Crystal	Symmetry	Theory	Result
La-Zn-In-Al compound LaZn<sub>2</sub>InAl	I-4m2	r²SCAN	In 5s orbital occupancy per atom 1.2; centroid of the occupied In 5s PDOS (E<sub>F</sub> = 0) -5.97 eV; In 5p orbital occupancy per atom 2.6; centroid of the occupied In 5p PDOS (E<sub>F</sub> = 0) -2.97 eV; Al 3p orbital occupancy per atom 2.5; centroid of the occupied Al 3p PDOS (E<sub>F</sub> = 0) -2.88 eV
Y6SiSe5	C2/m	r²SCAN	Y 4d orbital occupancy per atom 2.1; Si 3p orbital occupancy per atom 3.2; centroid of the occupied Si 3p PDOS (E<sub>F</sub> = 0) -2.34 eV; Se 4p orbital occupancy per atom 4.6; centroid of the occupied Se 4p PDOS (E<sub>F</sub> = 0) -5.00 eV
Ce<sub>2</sub>SiO<sub>4</sub>Te	Pbcm	r2SCAN+U	O 2p orbital occupancy per atom 5.0; centre of gravity of the occupied O 2p states with respect to the top of the valence band -4.86 eV; Te 5s orbital occupancy per atom 1.7; centre of gravity of the occupied Te 5s states with respect to the top of the valence band -10.28 eV; Te 5p orbital occupancy per atom 4.6; centre of gravity of the occupied Te 5p states with respect to the top of the valence band -1.61 eV
KTlSeO<sub>3</sub>	P-3m1	r²SCAN	K 3p orbital occupancy per atom 6.0; centre of gravity of the occupied K 3p states with respect to the top of the valence band -11.93 eV; Tl 6s orbital occupancy per atom 1.9; centre of gravity of the occupied Tl 6s states with respect to the top of the valence band -3.58 eV; Tl 6p orbital occupancy per atom 0.6; centre of gravity of the occupied Tl 6p states with respect to the top of the valence band -2.34 eV
Sc5Ir4In	P4/mmm	r²SCAN	Sc 3d orbital occupancy per atom 1.9; centroid of the occupied Sc 3d PDOS (E<sub>F</sub> = 0) -2.79 eV; Ir 5d orbital occupancy per atom 8.1; centroid of the occupied Ir 5d PDOS (E<sub>F</sub> = 0) -3.09 eV; In 5s orbital occupancy per atom 1.2; centroid of the occupied In 5s PDOS (E<sub>F</sub> = 0) -5.79 eV
Y-Rh-Sn compound Y<sub>2</sub>RhSn<sub>2</sub>	C2/m	r²SCAN	Sn 5p orbital occupancy per atom 2.9; centroid of the occupied Sn 5p PDOS (E<sub>F</sub> = 0) -2.67 eV
magnesium iridium phosphide (MgIrP)	Pnma	r²SCAN	Ir 5d orbital occupancy per atom 8.1; centroid of the occupied Ir 5d PDOS (E<sub>F</sub> = 0) -3.96 eV; P 3p orbital occupancy per atom 3.9; centroid of the occupied P 3p PDOS (E<sub>F</sub> = 0) -5.85 eV
K<sub>2</sub>Co(SeO<sub>4</sub>)<sub>2</sub>·2H<sub>2</sub>O	P-1	r2SCAN+U	Se 4p orbital occupancy per atom 1.4; centre of gravity of the occupied Se 4p states with respect to the top of the valence band -5.83 eV; O 2p orbital occupancy per atom 5.0; centre of gravity of the occupied O 2p states with respect to the top of the valence band -3.08 eV
AgPd2O3	P-3m1	r²SCAN	Ag 4d orbital occupancy per atom 9.9; centre of gravity of the occupied Ag 4d states with respect to the top of the valence band -2.99 eV; Pd 4d orbital occupancy per atom 8.4; centre of gravity of the occupied Pd 4d states with respect to the top of the valence band -3.28 eV; O 2p orbital occupancy per atom 4.8; centre of gravity of the occupied O 2p states with respect to the top of the valence band -4.31 eV
CsRbHI<sub>3</sub>	Cmcm	r2SCAN+rVV10	I 5p orbital occupancy per atom 5.5; centre of gravity of the occupied I 5p states with respect to the top of the valence band -0.93 eV
Tl<sub>3</sub>VSb<sub>3</sub>Se<sub>8</sub>	R-3m	r2SCAN+rVV10	Tl 6s orbital occupancy per atom 1.8; centroid of the occupied Tl 6s PDOS (E<sub>F</sub> = 0) -5.15 eV; Tl 6p orbital occupancy per atom 1.0; V 3d orbital occupancy per atom 3.7; centroid of the occupied V 3d PDOS (E<sub>F</sub> = 0) -1.74 eV; Sb 5s orbital occupancy per atom 1.9
Cs4SrHg3F12	Im-3m	r²SCAN	Cs 5p orbital occupancy per atom 6.0; centre of gravity of the occupied Cs 5p states with respect to the top of the valence band -6.39 eV; Hg 5d orbital occupancy per atom 9.9; centre of gravity of the occupied Hg 5d states with respect to the top of the valence band -4.35 eV; F 2p orbital occupancy per atom 5.8; centre of gravity of the occupied F 2p states with respect to the top of the valence band -2.65 eV
paraelectric lithium niobate	-	r²SCAN	Nb 4d orbital occupancy per atom 2.5; centre of gravity of the occupied Nb 4d states with respect to the top of the valence band -3.44 eV; O 2p orbital occupancy per atom 4.9; centre of gravity of the occupied O 2p states with respect to the top of the valence band -1.92 eV
sodium actinium tantalum oxide (NaAc<sub>2</sub>TaO<sub>6</sub>)	P2<sub>1</sub>/c	r²SCAN	O 2p orbital occupancy per atom 4.9; centre of gravity of the occupied O 2p states with respect to the top of the valence band -1.58 eV
Ti-Nb-Sn compound Ti<sub>3</sub>Nb<sub>3</sub>Sn<sub>2</sub>	R32	r²SCAN	Sn 5p orbital occupancy per atom 3.1; centroid of the occupied Sn 5p PDOS (E<sub>F</sub> = 0) -3.13 eV
Cs<sub>4</sub>PbGe<sub>3</sub>Cl<sub>12</sub>	Im-3m	r2SCAN+rVV10	Cs 5p orbital occupancy per atom 6.0; centre of gravity of the occupied Cs 5p states with respect to the top of the valence band -8.65 eV; Pb 6s orbital occupancy per atom 1.9; centre of gravity of the occupied Pb 6s states with respect to the top of the valence band -7.70 eV; Pb 6p orbital occupancy per atom 1.4; Ge 4s orbital occupancy per atom 1.9
La-Co-Ag compound La<sub>5</sub>CoAg<sub>2</sub>	Pbam	r²SCAN	La 5d orbital occupancy per atom 2.3; centroid of the occupied La 5d PDOS (E<sub>F</sub> = 0) -1.36 eV; La 4f orbital occupancy per atom 0.1; centroid of the occupied La 4f PDOS (E<sub>F</sub> = 0) -1.25 eV; Co 3d orbital occupancy per atom 7.9; centroid of the occupied Co 3d PDOS (E<sub>F</sub> = 0) -1.81 eV
sodium iron chromium fluoride (NaFeCrF<sub>6</sub>)	P321	r2SCAN+U	Fe 3d orbital occupancy per atom 6.1; centre of gravity of the occupied Fe 3d states with respect to the top of the valence band -3.35 eV; Cr 3d orbital occupancy per atom 3.9; centre of gravity of the occupied Cr 3d states with respect to the top of the valence band -3.51 eV; F 2p orbital occupancy per atom 5.7; centre of gravity of the occupied F 2p states with respect to the top of the valence band -5.22 eV
Zr-Fe-Ga compound Zr<sub>6</sub>FeGa<sub>2</sub>	P-62m	r²SCAN	Zr 4d orbital occupancy per atom 3.1; centroid of the occupied Zr 4d PDOS (E<sub>F</sub> = 0) -1.49 eV; Fe 3d orbital occupancy per atom 6.9; centroid of the occupied Fe 3d PDOS (E<sub>F</sub> = 0) -2.01 eV; Ga 4s orbital occupancy per atom 1.2; centroid of the occupied Ga 4s PDOS (E<sub>F</sub> = 0) -6.35 eV
cerium neodymium promethium nitride (Ce<sub>3</sub>Nd<sub>4</sub>PmN<sub>8</sub>)	R-3m	r²SCAN	Pm 5d orbital occupancy per atom 1.5; centroid of the occupied Pm 5d PDOS (E<sub>F</sub> = 0) -2.71 eV; N 2p orbital occupancy per atom 4.0; centroid of the occupied N 2p PDOS (E<sub>F</sub> = 0) -2.67 eV
Rb<sub>3</sub>Li<sub>2</sub>GaMo<sub>4</sub>O<sub>16</sub>	I-42d	r²SCAN	Rb 4p orbital occupancy per atom 6.0; centre of gravity of the occupied Rb 4p states with respect to the top of the valence band -7.99 eV; Ga 4s orbital occupancy per atom 0.4; centre of gravity of the occupied Ga 4s states with respect to the top of the valence band -5.99 eV; Ga 4p orbital occupancy per atom 0.8; centre of gravity of the occupied Ga 4p states with respect to the top of the valence band -3.66 eV
C<sub>2</sub>H<sub>7</sub>N<sub>4</sub>O<sub>5</sub>PZn	P2<sub>1</sub>/c	r2SCAN+rVV10	O 2p orbital occupancy per atom 5.1; centre of gravity of the occupied O 2p states with respect to the top of the valence band -2.74 eV; N 2p orbital occupancy per atom 4.1; centre of gravity of the occupied N 2p states with respect to the top of the valence band -5.22 eV; H 1s orbital occupancy per atom 0.5; centre of gravity of the occupied H 1s states with respect to the top of the valence band -7.56 eV
FrAsP<sub>2</sub>O<sub>8</sub>	P-3	r²SCAN	As 4s orbital occupancy per atom 0.6; centre of gravity of the occupied As 4s states with respect to the top of the valence band -11.62 eV; As 4p orbital occupancy per atom 1.2; centre of gravity of the occupied As 4p states with respect to the top of the valence band -7.87 eV; P 3p orbital occupancy per atom 1.1; centre of gravity of the occupied P 3p states with respect to the top of the valence band -5.26 eV
K<sub>5</sub>La<sub>4</sub>Si<sub>4</sub>O<sub>16</sub>F	I-4	r²SCAN	K 3p orbital occupancy per atom 5.9; centre of gravity of the occupied K 3p states with respect to the top of the valence band -11.37 eV; La 5d orbital occupancy per atom 1.1; centre of gravity of the occupied La 5d states with respect to the top of the valence band -2.36 eV; La 4f orbital occupancy per atom 0.2; centre of gravity of the occupied La 4f states with respect to the top of the valence band -1.46 eV
calcium platinum boride (CaPt<sub>3</sub>B)	P-6m2	r²SCAN	Pt 5d orbital occupancy per atom 9.0; centroid of the occupied Pt 5d PDOS (E<sub>F</sub> = 0) -3.93 eV; B 2p orbital occupancy per atom 2.6; centroid of the occupied B 2p PDOS (E<sub>F</sub> = 0) -5.45 eV
copper hafnium tin sulfide (CuHfSnS<sub>4</sub>)	Imma	r²SCAN	S 3p orbital occupancy per atom 4.7; centroid of the occupied S 3p PDOS (E<sub>F</sub> = 0) -4.04 eV
potassium manganese tin iodide (K<sub>2</sub>MnSnI<sub>6</sub>)	R-3	r2SCAN+U+rVV10	Sn 5p orbital occupancy per atom 1.7; I 5p orbital occupancy per atom 5.5; centre of gravity of the occupied I 5p states with respect to the top of the valence band -1.80 eV
La-Ni-Zn compound LaNiZn<sub>11</sub>	C2/m	r²SCAN	Zn 3d orbital occupancy per atom 10; centroid of the occupied Zn 3d PDOS (E<sub>F</sub> = 0) -7.59 eV
CsRbGeOS<sub>2</sub>	C2/m	r2SCAN+rVV10	Ge 4p orbital occupancy per atom 1.6; centre of gravity of the occupied Ge 4p states with respect to the top of the valence band -4.82 eV; O 2p orbital occupancy per atom 5.0; centre of gravity of the occupied O 2p states with respect to the top of the valence band -2.97 eV; S 3p orbital occupancy per atom 4.9; centre of gravity of the occupied S 3p states with respect to the top of the valence band -0.92 eV
Ca4Fe3CrO10	P21/c	r2SCAN+U	Fe 3d orbital occupancy per atom 5.7; centre of gravity of the occupied Fe 3d states with respect to the top of the valence band -6.20 eV; Cr 3d orbital occupancy per atom 4.1; centre of gravity of the occupied Cr 3d states with respect to the top of the valence band -2.51 eV; O 2p orbital occupancy per atom 5.2; centre of gravity of the occupied O 2p states with respect to the top of the valence band -3.34 eV
La-Ir-Zn compound La<sub>2</sub>IrZn<sub>5</sub>	Cmcm	r²SCAN	La 5d orbital occupancy per atom 2.7; centroid of the occupied La 5d PDOS (E<sub>F</sub> = 0) -2.27 eV; La 4f orbital occupancy per atom 0.2; centroid of the occupied La 4f PDOS (E<sub>F</sub> = 0) -1.49 eV; Ir 5d orbital occupancy per atom 8.3; centroid of the occupied Ir 5d PDOS (E<sub>F</sub> = 0) -2.13 eV
LaAgSbO	P4/nmm	r²SCAN	Sb 5s orbital occupancy per atom 1.7; centroid of the occupied Sb 5s PDOS (E<sub>F</sub> = 0) -9.13 eV; Sb 5p orbital occupancy per atom 3.9; centroid of the occupied Sb 5p PDOS (E<sub>F</sub> = 0) -2.06 eV; O 2p orbital occupancy per atom 4.7; centroid of the occupied O 2p PDOS (E<sub>F</sub> = 0) -3.97 eV